First-principles data

Task: estimate the r²SCAN+rVV10 shifted to the HSE06 gap result for orthorhombic KTl2VO4 (#31).
Answer: onset of direct absorption at 1 per μm 3.59 eV, calculated onset above band gap 0.90 eV, onset of direct absorption at 10 per μm 3.77 eV, direct absorption at 589 nm 0.00 per μm and efficiency of an ideal solar cell 0.5 μm thick by direct absorption 1.0 %

Task: estimate the r²SCAN+rVV10 shifted to the HSE06 gap result for monoclinic arsenic trioxide (As2O3) (#4).
Answer: onset of direct absorption at 1 per μm 4.44 eV, calculated onset above band gap 0.14 eV, onset of direct absorption at 10 per μm 5.08 eV, direct absorption at 589 nm 0.00 per μm and efficiency of an ideal solar cell 0.5 μm thick by direct absorption 0.0 %

Q: What does r²SCAN+rVV10 shifted to the HSE06 gap give for triclinic C18H36Cl4N8O6Pt (#2)?
A: The onset of direct absorption at 1 per μm is 3.46 eV, the calculated onset above band gap is 0.17 eV, the onset of direct absorption at 10 per μm is 4.37 eV, the direct absorption at 589 nm is 0.00 per μm and the efficiency of an ideal solar cell 0.5 μm thick by direct absorption is 0.8 %.

Q: What does r²SCAN+rVV10 shifted to the HSE06 gap give for triclinic Be2(BO3)(OH)·H2O (#1)?
A: The onset of direct absorption at 1 per μm is 7.77 eV, the calculated onset above band gap is 0.28 eV, the onset of direct absorption at 10 per μm is 8.86 eV, the direct absorption at 589 nm is 0.00 per μm and the efficiency of an ideal solar cell 0.5 μm thick by direct absorption is 0.0 %.

Task: estimate the r²SCAN+U shifted to the HSE06 gap result for orthorhombic yttrium cobaltite (YCoO3) (#62).
Answer: onset of direct absorption at 1 per μm 3.28 eV, calculated onset above band gap 0.10 eV, onset of direct absorption at 10 per μm 3.48 eV, direct absorption at 589 nm 0.00 per μm and efficiency of an ideal solar cell 0.5 μm thick by direct absorption 2.5 %

Q: What does r²SCAN+rVV10 shifted to the HSE06 gap give for monoclinic C9H6Cd2Cl3N7 (#4)?
A: The onset of direct absorption at 1 per μm is 4.30 eV, the calculated onset above band gap is 0.04 eV, the onset of direct absorption at 10 per μm is 4.36 eV, the direct absorption at 589 nm is 0.00 per μm and the efficiency of an ideal solar cell 0.5 μm thick by direct absorption is 0.0 %.

Q: What does r²SCAN shifted to the HSE06 gap give for hexagonal LuTa7O19 (#188)?
A: The onset of direct absorption at 1 per μm is 4.95 eV, the calculated onset above band gap is 0.10 eV, the onset of direct absorption at 10 per μm is 5.28 eV, the direct absorption at 589 nm is 0.00 per μm and the efficiency of an ideal solar cell 0.5 μm thick by direct absorption is 0.0 %.

Task: estimate the r²SCAN shifted to the HSE06 gap result for double perovskite Sr2NdBiO6 (remark: 4f levels left out).
Answer: onset of direct absorption at 1 per μm 4.08 eV, calculated onset above band gap 0.48 eV, onset of direct absorption at 10 per μm 4.33 eV, direct absorption at 589 nm 0.00 per μm and efficiency of an ideal solar cell 0.5 μm thick by direct absorption 0.0 %

Q: What does r²SCAN shifted to the HSE06 gap give for rhombohedral K4Y3BiO8 (#166)?
A: The onset of direct absorption at 1 per μm is 4.44 eV, the calculated onset above band gap is 0.49 eV, the onset of direct absorption at 10 per μm is 4.44 eV, the direct absorption at 589 nm is 0.00 per μm and the efficiency of an ideal solar cell 0.5 μm thick by direct absorption is 0.0 %.

Task: estimate the r²SCAN shifted to the HSE06 gap result for tetragonal cupric oxide (CuO) (#87).
Answer: onset of direct absorption at 1 per μm 3.07 eV, calculated onset above band gap 0.31 eV, onset of direct absorption at 10 per μm 3.17 eV, direct absorption at 589 nm 0.00 per μm and efficiency of an ideal solar cell 0.5 μm thick by direct absorption 3.3 %

Q: What does r²SCAN shifted to the HSE06 gap give for monoclinic Bi3ScCr2O12 (#15)?
A: The onset of direct absorption at 1 per μm is 3.02 eV, the calculated onset above band gap is 0.12 eV, the onset of direct absorption at 10 per μm is 3.10 eV, the direct absorption at 589 nm is 0.00 per μm and the efficiency of an ideal solar cell 0.5 μm thick by direct absorption is 4.2 %.

Q: What does r²SCAN+U shifted to the HSE06 gap give for orthorhombic RaCoO2Cl (#63)?
A: The onset of direct absorption at 1 per μm is 3.71 eV, the calculated onset above band gap is 0.00 eV, the onset of direct absorption at 10 per μm is 4.91 eV, the direct absorption at 589 nm is 0.00 per μm and the efficiency of an ideal solar cell 0.5 μm thick by direct absorption is 0.5 %.

Task: estimate the r²SCAN shifted to the HSE06 gap result for monoclinic CsSrVO4 (#11).
Answer: onset of direct absorption at 1 per μm 5.78 eV, calculated onset above band gap 0.11 eV, onset of direct absorption at 10 per μm 5.84 eV, direct absorption at 589 nm 0.00 per μm and efficiency of an ideal solar cell 0.5 μm thick by direct absorption 0.0 %

Task: estimate the r²SCAN shifted to the HSE06 gap result for CsSe2IO8 (C2/m).
Answer: onset of direct absorption at 1 per μm 3.75 eV, calculated onset above band gap 0.20 eV, onset of direct absorption at 10 per μm 4.78 eV, direct absorption at 589 nm 0.00 per μm and efficiency of an ideal solar cell 0.5 μm thick by direct absorption 0.3 %

Task: estimate the r²SCAN shifted to the HSE06 gap result for orthorhombic Cs4LiNp3O12 (#71).
Answer: onset of direct absorption at 1 per μm 3.72 eV, calculated onset above band gap 0.93 eV, onset of direct absorption at 10 per μm 4.50 eV, direct absorption at 589 nm 0.00 per μm and efficiency of an ideal solar cell 0.5 μm thick by direct absorption 0.4 %

Q: What does r²SCAN+rVV10 shifted to the HSE06 gap give for orthorhombic C8H6ClNO2 (#19)?
A: The onset of direct absorption at 1 per μm is 4.25 eV, the calculated onset above band gap is 0.01 eV, the onset of direct absorption at 10 per μm is 4.25 eV, the direct absorption at 589 nm is 0.00 per μm and the efficiency of an ideal solar cell 0.5 μm thick by direct absorption is 0.0 %.

Task: estimate the r²SCAN shifted to the HSE06 gap + SOC result for trigonal Cs3SrPb2F9 (#164).
Answer: onset of direct absorption at 1 per μm 4.38 eV, calculated onset above band gap 0.04 eV, onset of direct absorption at 10 per μm 5.17 eV, direct absorption at 589 nm 0.00 per μm and efficiency of an ideal solar cell 0.5 μm thick by direct absorption 0.0 %

Task: estimate the r²SCAN+U+rVV10 shifted to the HSE06 gap result for triclinic Fe(CO3)(O2) (#1).
Answer: onset of direct absorption at 1 per μm 2.99 eV, calculated onset above band gap 0.03 eV, onset of direct absorption at 10 per μm 3.45 eV, direct absorption at 589 nm 0.00 per μm and efficiency of an ideal solar cell 0.5 μm thick by direct absorption 4.4 %

Q: What does r²SCAN+rVV10 shifted to the HSE06 gap give for Cs3NaZn2Cl8 (P-3m1)?
A: The onset of direct absorption at 1 per μm is 6.14 eV, the calculated onset above band gap is 0.02 eV, the onset of direct absorption at 10 per μm is 6.84 eV, the direct absorption at 589 nm is 0.00 per μm and the efficiency of an ideal solar cell 0.5 μm thick by direct absorption is 0.0 %.

Q: What does r²SCAN shifted to the HSE06 gap + SOC give for monoclinic BiCdO2I (#11)?
A: The onset of direct absorption at 1 per μm is 3.06 eV, the calculated onset above band gap is 0.19 eV, the onset of direct absorption at 10 per μm is 3.46 eV, the direct absorption at 589 nm is 0.00 per μm and the efficiency of an ideal solar cell 0.5 μm thick by direct absorption is 3.5 %.

Q: What does r²SCAN+rVV10 shifted to the HSE06 gap give for monoclinic difluorobenzene (C6H4F2) (#14)?
A: The onset of direct absorption at 1 per μm is 5.13 eV, the calculated onset above band gap is 0.13 eV, the onset of direct absorption at 10 per μm is 5.26 eV, the direct absorption at 589 nm is 0.00 per μm and the efficiency of an ideal solar cell 0.5 μm thick by direct absorption is 0.0 %.

Task: estimate the r²SCAN+rVV10 shifted to the HSE06 gap result for RbMgCl3 (P63/mmc).
Answer: onset of direct absorption at 1 per μm 6.86 eV, calculated onset above band gap 0.42 eV, onset of direct absorption at 10 per μm 7.64 eV, direct absorption at 589 nm 0.00 per μm and efficiency of an ideal solar cell 0.5 μm thick by direct absorption 0.0 %

Task: estimate the r²SCAN+rVV10 shifted to the HSE06 gap result for rhombohedral Rb3Ag3MgCl8 (#166).
Answer: onset of direct absorption at 1 per μm 5.17 eV, calculated onset above band gap 0.86 eV, onset of direct absorption at 10 per μm 6.20 eV, direct absorption at 589 nm 0.00 per μm and efficiency of an ideal solar cell 0.5 μm thick by direct absorption 0.0 %

Q: What does r²SCAN+rVV10 shifted to the HSE06 gap give for triclinic C22H8F8 (#2)?
A: The onset of direct absorption at 1 per μm is 3.58 eV, the calculated onset above band gap is 0.15 eV, the onset of direct absorption at 10 per μm is 3.63 eV, the direct absorption at 589 nm is 0.00 per μm and the efficiency of an ideal solar cell 0.5 μm thick by direct absorption is 0.8 %.

Q: What does r²SCAN shifted to the HSE06 gap give for K2MnH9 (P-62m)?
A: The onset of direct absorption at 1 per μm is 5.63 eV, the calculated onset above band gap is 0.28 eV, the onset of direct absorption at 10 per μm is 5.77 eV, the direct absorption at 589 nm is 0.00 per μm and the efficiency of an ideal solar cell 0.5 μm thick by direct absorption is 0.0 %.

Q: What does r²SCAN shifted to the HSE06 gap give for triclinic Gd2W4O15 (#2)?
A: The onset of direct absorption at 1 per μm is 5.26 eV, the calculated onset above band gap is 0.09 eV, the onset of direct absorption at 10 per μm is 5.62 eV, the direct absorption at 589 nm is 0.00 per μm and the efficiency of an ideal solar cell 0.5 μm thick by direct absorption is 0.0 %.

Task: estimate the r²SCAN shifted to the HSE06 gap result for Ca2OClF (C2/m).
Answer: onset of direct absorption at 1 per μm 5.62 eV, calculated onset above band gap 0.26 eV, onset of direct absorption at 10 per μm 6.46 eV, direct absorption at 589 nm 0.00 per μm and efficiency of an ideal solar cell 0.5 μm thick by direct absorption 0.0 %

Task: estimate the r²SCAN+rVV10 shifted to the HSE06 gap result for monoclinic C13H14N2O2S (#4).
Answer: onset of direct absorption at 1 per μm 4.23 eV, calculated onset above band gap 0.05 eV, onset of direct absorption at 10 per μm 4.32 eV, direct absorption at 589 nm 0.00 per μm and efficiency of an ideal solar cell 0.5 μm thick by direct absorption 0.0 %

Q: What does r²SCAN shifted to the HSE06 gap give for orthorhombic Tl2MoO2F4 (#40)?
A: The onset of direct absorption at 1 per μm is 4.31 eV, the calculated onset above band gap is 0.14 eV, the onset of direct absorption at 10 per μm is 4.38 eV, the direct absorption at 589 nm is 0.00 per μm and the efficiency of an ideal solar cell 0.5 μm thick by direct absorption is 0.0 %.

Q: What does r²SCAN+rVV10 shifted to the HSE06 gap give for triclinic C12H15N5O3 (#2)?
A: The onset of direct absorption at 1 per μm is 4.02 eV, the calculated onset above band gap is 0.05 eV, the onset of direct absorption at 10 per μm is 4.02 eV, the direct absorption at 589 nm is 0.00 per μm and the efficiency of an ideal solar cell 0.5 μm thick by direct absorption is 0.0 %.

Q: What does r²SCAN shifted to the HSE06 gap give for tetragonal K2NaPO4 (#82)?
A: The onset of direct absorption at 1 per μm is 7.18 eV, the calculated onset above band gap is 1.26 eV, the onset of direct absorption at 10 per μm is 7.67 eV, the direct absorption at 589 nm is 0.00 per μm and the efficiency of an ideal solar cell 0.5 μm thick by direct absorption is 0.0 %.

Task: estimate the r²SCAN shifted to the HSE06 gap result for orthorhombic cesium molybdenyl iodate (CsMoO3(IO3)) (#33).
Answer: onset of direct absorption at 1 per μm 3.92 eV, calculated onset above band gap 0.13 eV, onset of direct absorption at 10 per μm 4.42 eV, direct absorption at 589 nm 0.00 per μm and efficiency of an ideal solar cell 0.5 μm thick by direct absorption 0.1 %